Task: estimate the optB88-vdW result for the (100) surface of La2GeS5 (Pbam) (3.9 Å film).
Answer: electron affinity 5.40 eV

Task: estimate the HSE06 hybrid DFT result for the (1 1 0) surface of Cu2HfS3 (C2/m) (t_film = 10.8 Å).
Answer: electron affinity 4.30 eV